We ran CCSD(T) with a fixed core hole on r2SCAN+rVV10 geometries on an O atom (bonded to H and C) of gaseous isopropanol (iPrOH) (molecule in vacuo) and found that its shift in O 1s core ionisation energy relative to oxygen attached to 2 H in H$_2$O gas is -1.27 eV. We ran r2SCAN ΔSCF on r2SCAN+rVV10 geometries on an O atom (in C3NiO3; bonded to C; one of 3 alike) of the adsorbed product of the step Ni(CO)4 → Ni(CO)3* + CO on β-Si$_3$N$_4$(0001) (6.0 NH$_2$/nm², 6.0 NH/nm²) (surface coverage 0.67 nm⁻²) (remark: not checked against measurements; the product may have lower forms; less sure, as electrons probably drifted into a level that the hole pulls down) and found that its O 1s binding energy minus that of O bonded to C in gaseous Ni(CO)$_4$ is -2.76 eV and its O 1s BE shift due to final-state effects, referenced to O bound to C in Ni(CO)$_4$ vapor is -1.12 eV. We ran r2SCAN ΔSCF on an O atom (of a hydroxyl; neighbours In at 2.11 Å (which has 5 O), In at 2.17 Å (5 O); H at 0.974 Å; 0.97 Å from the defect) at interstitial H (charge -1; as a hydroxyl; nearest metals Ga at 2.5 Å, In at 2.7 Å, In at 2.8 Å, In at 3.2 Å and Ga at 3.2 Å) in amorphous In-Ga-Zn oxide (In:Ga:Zn = 1:4:1) (remark: a learned potential made the glass; metals trap two of the electrons, and in HSE06 such forms are almost never as stable as charge +1; without the cell's charged background, about 0.2 eV higher per unit of positive charge) and found that its O 1s binding energy relative to the average for oxygen in the defect-free film is 0.62 eV. We ran r2SCAN ΔSCF on r2SCAN+rVV10 geometries on an O atom (bonded to 2 O) of intact adsorbed O3 on clean In$_{0.5}$Ga$_{0.5}$As(110) slab (surface coverage 0.69 nm⁻²) (remark: not checked against measurements; the alloy is an ordered stand-in; at best metastable, as a reacted form is lower; less sure, as electrons probably drifted into a level that the hole pulls down) and found that its ΔE$_B$(O 1s) vs. gaseous O$_3$ (O bonded to 2 O) is -9.22 eV and its final-state (screening) contribution to the O 1s core-level binding-energy shift relative to O bonded to 2 O in gaseous O$_3$ is -4.12 eV.